Calculated properties

According to rev-vdW-DF2 + harmonic transition-state theory, in-diffusion of Cl at Si/Ti-terminated C54-TiSi2(131) (axes a < b < c, 1.4 Cl atoms/nm², from its most stable site on the surface to that 2.15 to 4.3 Å deep) (remark: not checked against measurements; rough, as the saddle is mainly a motion of other atoms; the saddle leads to a state with a displaced host atom) has a lg(k/s⁻¹) at 200 °C of -56.9, a lg(k/s⁻¹) at 300 °C of -45.0 and a lg(k/s⁻¹) at 400 °C of -36.6. At the RPBE + harmonic transition-state theory on rescaled rev-vdW-DF2 geometries and vibrations level, inward carbon diffusion at ScSi(010) (Sc-terminated) (axes c < a < b, 1.7 C atoms/nm², from its most stable site up to 2.15 Å deep to that 2.15 to 4.3 Å deep) (remark: not checked against measurements; a host atom moved far off its site) shows a lg(k/s⁻¹) at 200 °C of -3.7, a lg(k/s⁻¹) at 300 °C of -0.9 and a lg(k/s⁻¹) at 400 °C of 1.1.